Measurements on unstrained Pd3P2S8 (P-3m1) find an optical gap of 2.2 eV (approximate value). With HSE06@PBE, we obtain for Pd3P2S8 (space group P-3m1) (+3% uniaxial strain along [1-100]) a theoretical band-gap energy of 2.51 eV. With PBE+SOC, we obtain for MnP-type PdGe (space group Pnma) a theoretical band-gap energy of 0.00 eV. With PBE+D3(BJ), we obtain for cubic ordered CdTe₀.₇₅Se₀.₂₅ (space group P4̄3m) a theoretical band-gap energy of 0.59 eV. With GW (G0W0@PBEsol), we obtain for rhombohedral AlCuC₂O₆ (space group R3̄) a theoretical band-gap energy of 2.91 eV.